DFT results

AgHg3Ti3NbO12 in R-3
functional: r2SCAN with the gap of HSE06, with independent particles
film's extinction coefficient k at 532 nm: 0.00
film's refractive index n at 532 nm: 2.59

Cs2Si2Te2Se3 in P213
functional: r2SCAN+rVV10
bulk modulus: 11 GPa

rubidium monogermanide in P-43n
functional: r2SCAN+rVV10
density: 3.73 g/cm³
energy above competing phases: -116 meV/atom
cohesive energy: 2.73 eV/atom
experiment: density = 3.63 g/cm³ (cubic)

AlZn2Rh3 in P4/mmm
functional: r2SCAN
volume: 13 Å³ per atom

AgCuDy2 in Fm-3m
functional: PBEsol
resistivity at 300 K: 19 μΩ cm

ZnMgSrTeO6 in P-3
functional: r2SCAN
shear modulus: 51 GPa
Young's modulus: 131 GPa

TiPt2O6 in P-31m
functional: r2SCAN+U
volume: 11 Å³ per atom

Al2NiMn in I4/mmm
functional: r2SCAN
density: 5.46 g/cm³
energy above competing phases: 82 meV/atom
cohesive energy: 4.18 eV/atom
states at Fermi level: 0.56 per eV per atom

ScBr2Cl in Immm
functional: r2SCAN+rVV10
net moment: 0.0 μB per atom

AuAg2Ge2Si3P6 in Cm
functional: strained cells' levels (r2SCAN, without spin-orbit coupling)
holes' deformation potential: 2.6 eV

Nb2V4O9 in P3c1
functional: r2SCAN+U
bulk modulus: 174 GPa

In2GaAlSe4 in P3m1
functional: r2SCAN
electronic permittivity by r2SCAN: 6.37

MoW5 in Cmmm
functional: r2SCAN+rVV10
density: 17.83 g/cm³
energy above competing phases: 10 meV/atom
cohesive energy: 7.99 eV/atom
states at Fermi level: 0.39 per eV per atom

Y4Sb3O12(AsO4) in C2
functional: r2SCAN
energy of formation: -2.6 eV per atom

Cu3AsS3 in R3c
functional: HSE06
calculated band gap: 1.9 eV
experiment: Cu3AsS3 (I-43m): band gap = 1.0 eV (approximate)

BiSnMgBa in P4/nmm
functional: r2SCAN+rVV10
net moment: 0.0 μB per atom